DFT results

BLYP run on Ba3Fe2PbO9 (P-3m1, trigonal) (remark: not the ground state) finished: net moment = 0.52 μB per atom
r2SCAN+rVV10 run on CoAg5 (Cmmm, orthorhombic) (remark: not the ground state) finished: net moment = 0.32 μB per atom
PBEsol run on Fe3As (Pm-3m) finished: net moment = 1.56 μB per atom
PBEsol run on Cu2CoAl2 (I4/mmm, tetragonal) finished: net moment = 0.22 μB per atom
PBEsol run on Y2CoIr2Pd (C2/m) (remark: not the ground state) finished: net moment = 0.22 μB per atom
HSE12 run on RbReO3Cl (P21/m, monoclinic) finished: net moment = 0.16 μB per atom
PBE+U run on Sr4Co6WO16 (Fmm2, orthorhombic) finished: net moment = 0.00 μB per atom
LDA+U run on LiCrTe2 (P-3m1, trigonal), ferromagnetic alignment finished: net moment = 0.76 μB per atom